DFT results

We ran r²SCAN+rVV10 on PbUSn2S6 (R3) and found that its zz component of the Pb electric-field-gradient tensor in its principal axis system is 7.75 ×10²¹ V/m² and its Pb-site field-gradient asymmetry parameter is 0.00.